amorphous HfO2 with 6.7 OH per nm², carrying the product of O-H* + MoO2Br2 → O-MoO2Br* + HBr, H2 adsorbed, 1.19 nm² cell, gas at 10 Pa | transition-state theory on HSE06-D3(BJ)//r²SCAN+rVV10 (remark: not checked against measurements; one patch of a glass that a learned potential made) | log10 θ_mol,eq (fractional, non-reactive) at 250 °C: -7.3
methylated amorphous SiO2 (a model of SiOCH), with 2.8 Si-CH3 and 1.4 OH per nm², bis(N,N'-diisopropylacetamidinato)cobalt adsorbed, 1.45 nm² cell | transition-state theory on optB88-vdW//r²SCAN+rVV10 (remark: not checked against measurements; one patch of a glass that a learned potential made; the slab may have a lower form) | Arrhenius activation energy of molecular desorption at 250 °C: 1.35 eV | log10[k_des,mol (s⁻¹)] at 150 °C: 4.1 | log10[k_des,mol (s⁻¹)] at 250 °C: 7.2 | log10[k_des,mol (s⁻¹)] at 350 °C: 9.2 | log10[k_des,mol (s⁻¹)] at 450 °C: 10.7
bare TiN(100), reaction Mo(CO)6 → Mo(CO)5* + CO* at a full inhibitor layer of butanethiol (bound by BuSH → C4H9S* + ½ H2; 5.6 per nm²), 1.78 nm² cell | r²SCAN+rVV10 (remark: not checked against measurements; from a constrained structure, not a true saddle; the reference layer relaxed to a lower form) | transition-state energy relative to the separated reactants: 4.76 eV | transition-state energy difference between the inhibited and uninhibited surfaces (inhibited − uninhibited, each at its best site): 5.85 eV
clean Ru(0001), reaction TiI4 → TiI3* + I* at a full inhibitor layer of butanethiol (bound by BuSH → C4H9S* + ½ H2; 5.7 per nm²), 1.57 nm² cell, gas at 10 Pa | transition-state theory on optB88-vdW//r²SCAN+rVV10 (remark: not checked against measurements; from a constrained structure, not a true saddle; its electronic state is in doubt; the inhibitors move aside, over an unknown barrier; the top may be a constrained point on the way into the layer; with estimated vibrations) | log10 of the first-order rate constant for reaction of the adsorbed species, in s⁻¹, at 400 °C: -20.3
clean W(110), reaction C6H13S* → C6H13* + S* at a full inhibitor layer of hexanethiol (bound by HexSH → C6H13S* + ½ H2; 6.1 per nm²), 1.48 nm² cell | transition-state theory on r²SCAN+rVV10 (remark: this method missed its lab check on layers' densities and losses; the loss may only thin the layer; the product can fall back, so it assumes a further step that takes 1 s; the products may lie far above their lowest places; the reference surface relaxed to a lower form; with estimated vibrations) | log10(r_net / s⁻¹) per site at 150 °C, competing reactions neglected: 1.9 | log10(r_net / s⁻¹) per site at 250 °C, competing reactions neglected: 1.5 | log10(r_net / s⁻¹) per site at 350 °C, competing reactions neglected: 1.2 | log10(r_net / s⁻¹) per site at 450 °C, competing reactions neglected: 0.9
clean Cu(111), (1-ethyl-1,4-cyclohexadiene)(ethylbenzene)ruthenium adsorbed on a full inhibitor layer of aniline (bound by aniline → C6H6N* + ½ H2; 5.4 per nm²), less one molecule per cell,, 1.48 nm² cell, gas at 10 Pa | transition-state theory on rev-vdW-DF2//r²SCAN+rVV10 (remark: not checked against measurements; with estimated vibrations) | log10 θ_mol,eq (fractional, non-reactive) at 250 °C: -10.2